Within r2SCAN+U, Sr3LaMnCrO8 (Amm2) is found to have a mass per unit volume of 5.79 g cm⁻³ and an energy relative to the most stable decomposition products of -11 meV/atom.
Cd3I2 (C2/m) was studied in r2SCAN+D4, harmonic, where its r2SCAN frequency of the lowest optical mode at Γ (negative values denote imaginary frequencies) equals 30 cm-1, its highest q = 0 phonon frequency from the analytic part of the r2SCAN dynamical matrix equals 196 cm-1, its r2SCAN minimum phonon frequency ω_min over cell-doubling modes (< 0 if imaginary) equals 20 cm-1, its r2SCAN imaginary soft-mode frequency (most negative value, 0 if none) equals 0 cm-1, its highest frequency in the r²SCAN phonon dispersion equals 198 cm-1 and its first moment of the normalized r2SCAN phonon density of states equals 70 cm-1.
Ni4Ta2O9 (P-3c1) was studied in r2SCAN+U, where its calculated E_g^dir equals 3.67 eV and its bandgap calculated with spin–orbit coupling (SOC) equals 3.50 eV.
Within DFT-r2SCAN, Fe7Ga (I4/mmm) is found to have a width of the energy window where the principal components of Re ε differ in sign of 0.00 eV, a chroma C* of 1, a CIELAB lightness of 77, an a* (redness/greenness) of 0.00, a b* (yellowness/blueness) of 1 and a lowest plasma energy E_p over electric-field directions of 4.52 eV.
Al2TcCl6 (Fm-3m) was studied in DFT-r2SCAN, where its reflectance at a wavelength of 58.4 nm from time-dependent density functional theory equals 7.3 %, its reflectance at a wavelength of 30.4 nm from time-dependent density functional theory equals 0.19 %, its TDDFT absorption depth at 58.4 nm equals 11.4 nm and its TDDFT absorption depth at 30.4 nm equals 82.9 nm.
NdZrH4 (I4_1/amd) was studied in DFT-r2SCAN, where its cell volume per atom equals 11.2 Å3/atom.
Within Meep, on PBEsol, Mg2Hg (Pnma) (gap: HSE06, wavelength: 365, period: 100, width: 30, height: 150) is found to have an extinction ratio of the wire grid at 365 nm of 23.1 dB and a TM transmittance of the wire-grid polarizer at 365 nm of 80 %.
Within Boltzmann equation in PET-MAD, on a structure that the potential relaxed and DFT didn't, hexaindium heptasulfide (P2_1/m) (temperature: 300) is found to have a mean lattice thermal conductivity κ_L at 300 K (BTE, machine learning potential) of 0.82 W/m·K, a maximum directional lattice thermal conductivity κ_lat at T = 300 K (BTE with MLIP force constants) of 1.33 W/m·K, a lowest directional lattice thermal conductivity at 300 K from the Boltzmann transport equation with a machine-learning interatomic potential of 0.53 W/m·K, a κ_L,max/κ_L,min at 300 K (MLIP, BTE) of 2.49, an average isotopically pure lattice thermal conductivity at 300 K (BTE, machine-learning potential) of 0.82 W/m·K and a mean ratio of phonon linewidth to phonon frequency at 300 K from the Boltzmann equation with MLIP force constants of 5.40 %.
Within DFT-r2SCAN, Be2GeSiN4 (I-4) is found to have a mass per unit volume of 4.13 g cm⁻³, an energy relative to the most stable decomposition products of 7 meV/atom and an energy of cohesion of 5.47 eV per atom.
Within DFT-r2SCAN, a Pr2Pt2In(201) slab (P4/mbm) is found to have a surface formation energy of 0.97 J m-2.
The (100) surface of AgCdInS3 (Cm) was studied in DFT-r2SCAN (remark: may be polar), where its surface formation energy equals 0.53 J m-2.
Within r2SCAN's bands fitted to HSE06's (with spin-orbit coupling), CuAlTeS (Cc) is found to have a band gap used in the calculation (HSE06 with spin-orbit coupling) of 2.45 eV.
Within HSEsol, TlBrCl (Fmm2) is found to have an ε_∞ of 3.48, a lowest zone-center optical phonon frequency of 23 cm-1 and a max. Gamma-point phonon frequency (incl. LO/TO splitting) of 295 cm-1.
Cu5Sn2 (Cmcm) was studied in DFT-r2SCAN, where its mass per unit volume equals 8.74 g cm⁻³, its energy relative to the most stable decomposition products equals 41 meV/atom, its energy of cohesion equals 3.66 eV per atom and its DOS at E_F equals 0.32 per eV per atom.
Within DFT-HSE06, dimagnesium silicide (Fm-3m) is found to have a HSE06 lattice thermal conductivity in the a direction at 300 K from the phonon BTE of 11.63 W/m·K, a b-axis lattice thermal conductivity at 300 K (HSE06, phonon BTE) of 11.63 W/m·K, a HSE06 κ_ph(300 K) along the crystallographic c axis from the Peierls–Boltzmann equation of 11.63 W/m·K, a thermal-conductivity-weighted median phonon mean free path at 300 K from HSE06 BTE calculations of 26.4 nm, a HSE06-BTE average κ_lat at 300 K with no isotope scattering of 12.48 W/m·K and a four-phonon scattering rate normalized to the total rate for heat-carrying phonons at 300 K (BTE at the HSE06 level) of 7.9 %. Experiment gives it a thermal conductivity of 7.91 W/(m K).
Within DFT-r2SCAN, Hf4C3N (C2/m) is found to have a shear modulus of 206 GPa and an elastic modulus of 487 GPa.